DFT results

Ag2RuLa5 [Pbam] by r2SCAN → mean Bader basin volume (La) 27.3 Å³, mean Bader basin volume (Ru) 33.2 Å³, mean Bader basin volume (Ag) 34.6 Å³
Zn2Au2Rh [Cmmm] by r2SCAN → mean Bader basin volume (Rh) 16.3 Å³, mean Bader basin volume (Au) 20.1 Å³, mean Bader basin volume (Zn) 10.6 Å³
Tl2CeCu2Se4 [C2/m] by r2SCAN+rVV10 → mean Bader basin volume (Tl) 29.9 Å³, mean Bader basin volume (Ce) 19.1 Å³, mean Bader basin volume (Cu) 13.8 Å³, mean Bader basin volume (Se) 29.0 Å³
SnInRbCl6 [P312] by r2SCAN+rVV10 → mean Bader basin volume (Rb) 29.0 Å³, mean Bader basin volume (In) 13.6 Å³, mean Bader basin volume (Sn) 22.9 Å³, mean Bader basin volume (Cl) 34.9 Å³
GdSb2 [Cmce] by r2SCAN+rVV10 → mean Bader basin volume (Gd) 19.0 Å³, mean Bader basin volume (Sb) 32.4 Å³
MnLiRbI4 [I-4] by r2SCAN+U+rVV10 → mean Bader basin volume (Rb) 29.5 Å³, mean Bader basin volume (Li) 4.0 Å³, mean Bader basin volume (Mn) 18.1 Å³, mean Bader basin volume (I) 55.6 Å³
Cu7Si2 [P-3m1] by r2SCAN → mean Bader basin volume (Cu) 11.2 Å³, mean Bader basin volume (Si) 13.3 Å³
SnK2Te3 [Cmce] by r2SCAN+rVV10 → mean Bader basin volume (K) 22.5 Å³, mean Bader basin volume (Sn) 24.2 Å³, mean Bader basin volume (Te) 48.4 Å³
CsHBr2 [I4/mcm] by r2SCAN+rVV10 → mean Bader basin volume (Cs) 39.2 Å³, mean Bader basin volume (H) 4.0 Å³, mean Bader basin volume (Br) 42.6 Å³
Ni13Cr2 [P-1] by r2SCAN → mean Bader basin volume (Cr) 9.7 Å³, mean Bader basin volume (Ni) 11.0 Å³
SrY2In2 [P4/mbm] by r2SCAN → mean Bader basin volume (Sr) 23.4 Å³, mean Bader basin volume (Y) 20.3 Å³, mean Bader basin volume (In) 43.4 Å³
ULiNa2Br6 [P21/c] by r2SCAN+U → mean Bader basin volume (Na) 10.6 Å³, mean Bader basin volume (Li) 4.1 Å³, mean Bader basin volume (U) 22.6 Å³, mean Bader basin volume (Br) 40.8 Å³
GdCaNaF6 [P3] by r2SCAN → mean Bader basin volume (Na) 8.4 Å³, mean Bader basin volume (Ca) 11.0 Å³, mean Bader basin volume (Gd) 13.2 Å³, mean Bader basin volume (F) 13.2 Å³
Cs2Tl3Pb [C2/c] by r2SCAN → mean Bader basin volume (Cs) 44.8 Å³, mean Bader basin volume (Tl) 43.3 Å³, mean Bader basin volume (Pb) 44.8 Å³
K4O2Br3 [C2/c] by r2SCAN+rVV10 → mean Bader basin volume (K) 21.4 Å³, mean Bader basin volume (O) 16.8 Å³, mean Bader basin volume (Br) 45.8 Å³
PdCu5Al6 [Cmmm] by r2SCAN → mean Bader basin volume (Pd) 23.6 Å³, mean Bader basin volume (Cu) 17.7 Å³, mean Bader basin volume (Al) 7.6 Å³
TlOsP2O8 [P-3] by r2SCAN → mean Bader basin volume (Tl) 31.7 Å³, mean Bader basin volume (Os) 10.4 Å³, mean Bader basin volume (P) 2.9 Å³, mean Bader basin volume (O) 15.3 Å³
paraelectric hexagonal yttrium manganite by r2SCAN+U → mean Bader basin volume (Y) 12.0 Å³, mean Bader basin volume (Mn) 9.4 Å³, mean Bader basin volume (O) 13.7 Å³
FeIr2Al4 [R-3m] by r2SCAN → mean Bader basin volume (Fe) 12.6 Å³, mean Bader basin volume (Ir) 33.2 Å³, mean Bader basin volume (Al) 5.8 Å³
Co2FeS4 [Fd-3m] by r2SCAN → mean Bader basin volume (Co) 9.1 Å³, mean Bader basin volume (Fe) 12.8 Å³, mean Bader basin volume (S) 19.2 Å³
SrHClF2 [P21/m] by r2SCAN → mean Bader basin volume (Sr) 16.9 Å³, mean Bader basin volume (H) 0.9 Å³, mean Bader basin volume (Cl) 27.6 Å³, mean Bader basin volume (F) 14.7 Å³
Sn3Sr9N2 [P-3m1] by r2SCAN → mean Bader basin volume (Sr) 22.5 Å³, mean Bader basin volume (Sn) 62.5 Å³, mean Bader basin volume (N) 20.0 Å³
Zn5Rh [Cmmm] by r2SCAN → mean Bader basin volume (Rh) 17.5 Å³, mean Bader basin volume (Zn) 12.9 Å³
Sr6Bi2SbN [P21/c] by r2SCAN+rVV10 → mean Bader basin volume (Sr) 22.9 Å³, mean Bader basin volume (Bi) 66.9 Å³, mean Bader basin volume (Sb) 55.3 Å³, mean Bader basin volume (N) 24.8 Å³